- Mg₃SiO₄F₂ (Pnma): r2SCAN meta-GGA net magnetic moment μ 0.0 μ_B/atom
- monoclinic AlNbO₄: r2SCAN+rVV10 net magnetic moment μ 0.0 μ_B/atom
- Na₂PdH₂ (I4/mmm): r2SCAN meta-GGA net magnetic moment μ 0.0 μ_B/atom
- CsZnInF6 (Imma): r2SCAN meta-GGA net magnetic moment μ 0.0 μ_B/atom
- Ti₅Te₄ (I4/m): r2SCAN+rVV10 net magnetic moment μ 0.0 μ_B/atom
- Li₄Zn₃Ge (P4̄m2): r2SCAN meta-GGA net magnetic moment μ 0.0 μ_B/atom
- Cs3AgO (P63/mmc): HSE06 hybrid DFT net magnetic moment μ 0.0 μ_B/atom
- Y4H5 (P-42m): r2SCAN meta-GGA net magnetic moment μ 0.0 μ_B/atom
- AcRuH3 (Pm-3m): r2SCAN meta-GGA (remark: the magnetic order is undecided) net magnetic moment μ 0.1 μ_B/atom
- rutile PtO₂ (P4₂/mnm): rev-vdW-DF2 net magnetic moment μ 0.0 μ_B/atom
- KNaMgGeO₄ (I4̄): DFT (PBEsol) net magnetic moment μ 0.0 μ_B/atom
- RhTe₃ (Pmma): r2SCAN+D4 net magnetic moment μ 0.0 μ_B/atom
- Cs2PtO (P-3m1): HSE06 hybrid DFT net magnetic moment μ 0.0 μ_B/atom
- ThCSb (P4/nmm): r2SCAN+rVV10 net magnetic moment μ 0.0 μ_B/atom
- Rb₂Au₂Cl₅ (P1̄): rev-vdW-DF2 net magnetic moment μ 0.0 μ_B/atom
- Li₂PtSi (P6₃/mmc): r2SCAN meta-GGA net magnetic moment μ 0.0 μ_B/atom